Computed values

With r2SCAN+rVV10, we obtain for F-covered Au(111) at a coverage of 6.9 F atoms/nm², starting from the clean surface (periodic surface cell, 0.87 nm² in area) (remark: a rebuilt layer, which a real surface needn't reach; from a provisional projection) an initial (pre-modification) average ICOHP of the surviving Au–Au back bonds of a lifted surface Au that gains 2 F from the added atoms of -0.74 eV and an average ICOHP of the intact back bonds to Au after modification, for a lifted surface Au atom bonded to 2 added F of -0.61 eV.